HSE06 predicts that FePt2Hg (space group P4/mmm) has a mean density of states in a window of roughly ±0.2 eV centred on EF of 0.265 states/eV per atom, a spin polarization near the Fermi level of -35.66 % and a maximum atom-resolved spin moment of 3.713 Bohr magnetons. HSE06 predicts that Hf2MnAu (space group P4/mmm) has a mean density of states in a window of roughly ±0.2 eV centred on EF of 0.504 states/eV per atom and an average electron speed at the Fermi level of 3.826 10⁵ m/s. AM05 gives SrCaCuGa (space group Amm2) (fixed SrCaPdGa cell) a mean density of states in a window of roughly ±0.2 eV centred on EF of 0.818 states/eV per atom and an average electron speed at the Fermi level of 3.849 10⁵ m/s. r²SCAN+SOC predicts that La2AgAuIn2Ga4 (space group C2) ((001) biaxial strain, ε∥ = +1.6%, ε⊥ = 0) has a mean density of states in a window of roughly ±0.2 eV centred on EF of 0.291 states/eV per atom. MS-B86bl gives Ti2P (space group P-62m) a mean density of states in a window of roughly ±0.2 eV centred on EF of 1.037 states/eV per atom. MS2 gives HfZrMo4 (space group F-43m) a mean density of states in a window of roughly ±0.2 eV centred on EF of 0.525 states/eV per atom. TM predicts that GeMoTe3 (space group R-3) has a mean density of states in a window of roughly ±0.2 eV centred on EF of 0.373 states/eV per atom, a spin polarization near the Fermi level of 28.86 % and a maximum atom-resolved spin moment of 2.198 Bohr magnetons. SCAN+rVV10 gives Ta5Rh (space group P4/mmm) a mean density of states in a window of roughly ±0.2 eV centred on EF of 0.756 states/eV per atom.